Task: estimate the r2SCAN result for orthorhombic CoNi14Pd in Amm2.
Answer: density of electronic states g(E) within roughly 0.4 eV on either side of the Fermi level 1.157 states/eV per atom, spin polarization around the Fermi energy -74.58 % and maximum spin magnetic moment on a single atom 2.047 μ_B

Q: What does HSEsol give for hcp Ru in P63/mmc?
A: The density of electronic states g(E) within roughly 0.4 eV on either side of the Fermi level is 0.605 states/eV per atom.

Task: estimate the BEEF-vdW result for the Pd_Al defect (site 3 of 3) in orthorhombic Al6Ru in Cmcm (1 of 24 replaced).
Answer: density of electronic states g(E) within roughly 0.4 eV on either side of the Fermi level 0.283 states/eV per atom

Task: estimate the r2SCAN result for orthorhombic FeGa10La2 in Fmmm (remark: not the ground state).
Answer: density of electronic states g(E) within roughly 0.4 eV on either side of the Fermi level 0.288 states/eV per atom, spin polarization around the Fermi energy -19.58 % and maximum spin magnetic moment on a single atom 2.251 μ_B

Q: What does r2SCAN give for the Na_Ti defect in D019 InTi3 (16.7% Na-doped)?
A: The density of electronic states g(E) within roughly 0.4 eV on either side of the Fermi level is 1.234 states/eV per atom.

Task: estimate the SOGGA result for tetragonal AlGa4Ir in I4/mcm.
Answer: density of electronic states g(E) within roughly 0.4 eV on either side of the Fermi level 0.389 states/eV per atom

Q: What does r2SCAN give for HfRhPtZn in I-4m2?
A: The density of electronic states g(E) within roughly 0.4 eV on either side of the Fermi level is 0.280 states/eV per atom.

Q: What does PBEsol give for the Cd_In defect in hexagonal In3Ti5 in P63/mcm (1 of 12 replaced)?
A: The density of electronic states g(E) within roughly 0.4 eV on either side of the Fermi level is 1.237 states/eV per atom.

Experimentally, CoPt3 (L1_2 ordered, Pm-3m) has an ordered moment of 1.64 μB (for Co, bulk, chemically ordered, polarized neutron scattering).
Q: What does OFR2 give for orthorhombic CoPt3 in Pmmm?
A: The density of electronic states g(E) within roughly 0.4 eV on either side of the Fermi level is 1.187 states/eV per atom, the spin polarization around the Fermi energy is -21.19 % and the maximum spin magnetic moment on a single atom is 2.040 μ_B.

Task: estimate the HISS result for Ca2ZnGa3Al4 in P-4m2 (remark: doubtful).
Answer: density of electronic states g(E) within roughly 0.4 eV on either side of the Fermi level 0.174 states/eV per atom

Q: What does PBEsol give for the V_Ni[0] defect in tetragonal Ni2PdS4 in I41/amd (simulation box of 28 atoms)?
A: The density of electronic states g(E) within roughly 0.4 eV on either side of the Fermi level is 0.562 states/eV per atom.

Task: estimate the SOGGA result for Ni substituting for Zn (site 2 of 3) in Ba2Zn4AlSn3 in C222 (1 in 12).
Answer: density of electronic states g(E) within roughly 0.4 eV on either side of the Fermi level 0.366 states/eV per atom

Task: estimate the PBEsol result for cubic GaTi6Zn in Pm-3.
Answer: density of electronic states g(E) within roughly 0.4 eV on either side of the Fermi level 1.124 states/eV per atom

Task: estimate the PBEsol result for O substituting for N (site 1 of 3) in TaNb6C2N5 in P-6m2 (20% O).
Answer: density of electronic states g(E) within roughly 0.4 eV on either side of the Fermi level 0.255 states/eV per atom

Task: estimate the GAM result for the Cu_Co defect in cubic Co4FeTi in F-43m (1 of 16 replaced) (remark: doubtful).
Answer: density of electronic states g(E) within roughly 0.4 eV on either side of the Fermi level 1.141 states/eV per atom, spin polarization around the Fermi energy -60.86 %, M_tot per cell 31.03 μ_B and maximum spin magnetic moment on a single atom 2.938 μ_B

Task: estimate the PBEsol result for the Zn_Cu[0] defect (site 2 of 3) in orthorhombic Cu5Zn6 in Immm (simulation box of 33 atoms).
Answer: density of electronic states g(E) within roughly 0.4 eV on either side of the Fermi level 0.270 states/eV per atom